Mg2CoBr6 [P-31m], sheet, 2 layers / HSEsol / VBM depth below vacuum: 7.83 eV
monoclinic AlGa$_4$P$_4$Sb (010) [Cm], 7.9 Å thick film / SOGGA / VBM depth below vacuum: 5.15 eV
orthorhombic SnCa$_2$O$_4$ (100) [Pbam], 14.3 Å thick film / r²SCAN+rVV10 / VBM depth below vacuum: 5.82 eV
rhombohedral Zn$_2$HgMgS$_4$ (11-20) [R3m], 9.8 Å thick film / HSEsol / VBM depth below vacuum: 6.36 eV
hexagonal SbSeCl [P6$_3$mc], two-dimensional (2D) nanosheet, 3 monolayers / SCAN (remark: doubtful) / VBM depth below vacuum: 6.81 eV
tetragonal BeCN$_2$ (110) [I-42d], 10.9 Å thick film / r²SCAN+D4 / VBM depth below vacuum: 6.82 eV
tetragonal AlP (001) [P4$_2$/mnm], 7.8 Å thick film / HISS / VBM depth below vacuum: 6.53 eV
Bi2S3 [R-3c], (0001) surface, 6.2 Å film / vdW-DF3-opt2 / VBM depth below vacuum: 5.24 eV
tetragonal ZrBaN$_2$ (100) [P4/nmm], 10.3 Å thick film / HSE12s / VBM depth below vacuum: 3.25 eV
rhombohedral CdPbSTe (11-20) [R3m], 8.4 Å thick film / r²SCAN / VBM depth below vacuum: 5.09 eV
monoclinic Ga$_4$InNAs$_4$ (010) [Cm], 3.9 Å thick film / r²SCAN / VBM depth below vacuum: 5.60 eV
monoclinic SnVHfS$_6$ [Cm], two-dimensional (2D) nanosheet, 2 monolayers / HSE06+D3(BJ) (remark: doubtful) / VBM depth below vacuum: 6.95 eV
LaVO4 [P4/nbm], (100) surface, 5.7 Å film / LDA / VBM depth below vacuum: 7.29 eV
hexagonal TlBaSb (10-10) [P6$_3$mc], 16.7 Å thick film / HSE06 / VBM depth below vacuum: 3.39 eV
monoclinic ThLi$_2$K$_2$S$_4$ (010) [C2/m], 6.2 Å thick film / PBEsol / VBM depth below vacuum: 2.94 eV
tetragonal ordered InAs$_{0.5}$Sb$_{0.5}$ (110) [I-42d], 6.7 Å thick film / LDA / VBM depth below vacuum: 4.95 eV
wurtzite-derived Mg$_2$SbN$_3$ (110), 5.1 Å thick film / HSE06 / VBM depth below vacuum: 5.83 eV
AlGeTe$_3$, two-dimensional (2D) nanosheet / HSEsol / VBM depth below vacuum: 5.80 eV
tetragonal ordered SnS$_{0.2}$Se$_{0.8}$ (110) [I4/mmm], 11.8 Å thick film / MS1 / VBM depth below vacuum: 4.14 eV
trigonal AlFeCu$_2$O$_4$ (11-20) [P-3m1], 7.0 Å thick film / r²SCAN+rVV10 / VBM depth below vacuum: 4.80 eV
orthorhombic SnAg$_2$Te$_3$ (010) [Fdd2], 20.3 Å thick film / HISS / VBM depth below vacuum: 5.62 eV
monoclinic ordered Sn$_{0.5}$Ge$_{0.5}$Se [P2$_1$/c], two-dimensional (2D) nanosheet, 1-layer / HISS / VBM depth below vacuum: 5.11 eV
ZrSnS4 [P21/m], sheet, 2 layers / optB86b-vdW / VBM depth below vacuum: 6.73 eV
tetragonal AlAgO$_2$ (110) [I-42d], 7.0 Å thick film / r²SCAN+D3(BJ) / VBM depth below vacuum: 5.93 eV
tetragonal ordered Sn$_{0.5}$Ge$_{0.5}$Se$_2$ (101) [P-42c], 15.1 Å thick film / r²SCAN+D3(BJ) / VBM depth below vacuum: 5.33 eV
tetragonal GaInNa$_2$Se$_4$ (100) [I-4], 13.4 Å thick film / PBEsol / VBM depth below vacuum: 5.64 eV
trigonal Zn$_2$MgO$_3$ (11-20) [P-3m1], 7.5 Å thick film / HISS / VBM depth below vacuum: 6.12 eV
rhombohedral TlAgO$_2$ (11-20) [R-3m], 6.9 Å thick film / r²SCAN+D4 / VBM depth below vacuum: 5.37 eV
SrTeO4 [P2/c], (010) surface, 18.1 Å film / rev-vdW-DF2 / VBM depth below vacuum: 5.62 eV
tetragonal ordered ZnS$_{0.4}$Te$_{0.6}$ (100) [I-4m2], 6.2 Å thick film / r²SCAN / VBM depth below vacuum: 5.34 eV
rhombohedral MnCa$_2$I$_6$ [R-3], two-dimensional (2D) nanosheet, 2 monolayers / BEEF-vdW / VBM depth below vacuum: 6.30 eV
orthorhombic NbAgRb$_2$S$_4$ (010) [Fddd], 16.9 Å thick film / rev-vdW-DF2 / VBM depth below vacuum: 4.97 eV